DFT results

## LiLu2CuTe4 in P3m1, No. 156
HSE06 results
computed energy gap: 1.63 eV